{"formula": "kurnakovite (MgB3O3(OH)5·5H2O)", "xc": "r²SCAN+rVV10", "magnetic moment per atom [μ_B/atom]": 0.00}
{"formula": "K2CdOsO6", "sg": "Fm-3m", "xc": "r2SCAN", "magnetic moment per atom [μ_B/atom]": 0.00}
{"formula": "Ca3Ag8BeV16O48", "sg": "P1", "xc": "r²SCANh", "magnetic moment per atom [μ_B/atom]": 0.00}
{"formula": "SrFe2Ge2", "sg": "C2/m", "xc": "r2SCAN", "magnetic moment per atom [μ_B/atom]": 0.00}
{"formula": "FeSbO4", "sg": "P2/c", "xc": "HSE06", "magnetic moment per atom [μ_B/atom]": 0.00}
{"formula": "K2Ca9Ni6Ru18P24", "sg": "P4mm", "xc": "r2SCAN", "magnetic moment per atom [μ_B/atom]": 0.00}
{"formula": "Ba2As", "sg": "P-3m1", "xc": "r²SCAN+rVV10", "magnetic moment per atom [μ_B/atom]": 0.00}
{"formula": "kappa-Ga2O3", "sg": "Pna21", "xc": "HSE06", "magnetic moment per atom [μ_B/atom]": 0.00}
{"formula": "Zr4Au2C3", "sg": "P4/mmm", "xc": "r2SCAN", "remark": "the magnetic order is undecided", "magnetic moment per atom [μ_B/atom]": 0.07}
{"formula": "rocksalt CdS", "sg": "Fm-3m", "xc": "r2SCAN", "magnetic moment per atom [μ_B/atom]": 0.00}
{"formula": "KSi2", "sg": "P-3m1", "xc": "r2SCAN", "magnetic moment per atom [μ_B/atom]": 0.00}
{"formula": "K5SbSe4", "sg": "Cmc21", "xc": "HSE06+D3", "magnetic moment per atom [μ_B/atom]": 0.00}
{"formula": "Li2PbCd21Se24", "sg": "R3", "xc": "r²SCAN+rVV10", "magnetic moment per atom [μ_B/atom]": 0.00}
{"formula": "Ge3SiO8", "sg": "P21/c", "xc": "r2SCAN", "magnetic moment per atom [μ_B/atom]": 0.00}
{"formula": "KSc2Sb2", "sg": "I4/mmm", "xc": "r²SCAN+rVV10", "remark": "the magnetic order is undecided", "magnetic moment per atom [μ_B/atom]": 0.00}
{"formula": "LiBaLaWO6", "sg": "P21", "xc": "HSE06", "magnetic moment per atom [μ_B/atom]": 0.00}
{"formula": "Ca4Cd2As2Se3", "sg": "P-3m1", "xc": "r²SCAN+rVV10", "magnetic moment per atom [μ_B/atom]": 0.00}
{"formula": "orthorhombic Fe2Mo3O12", "xc": "r²SCAN+U", "magnetic moment per atom [μ_B/atom]": 0.00}
{"formula": "MgFeIr2", "sg": "P4/mmm", "xc": "r2SCAN", "magnetic moment per atom [μ_B/atom]": 1.07}
{"formula": "LaTiGe", "sg": "P4/nmm", "xc": "r2SCAN", "magnetic moment per atom [μ_B/atom]": 0.00}
{"formula": "HfTiF6", "sg": "Fm-3m", "xc": "r2SCAN", "magnetic moment per atom [μ_B/atom]": 0.00}
{"formula": "MoSi2-type Au2Al", "sg": "I4/mmm", "xc": "r2SCAN", "magnetic moment per atom [μ_B/atom]": 0.00}
{"formula": "ZrGa", "sg": "I41/amd", "xc": "revTPSS", "magnetic moment per atom [μ_B/atom]": 0.00}
{"formula": "La4W6O23Te", "sg": "P1", "xc": "HSE06", "magnetic moment per atom [μ_B/atom]": 0.00}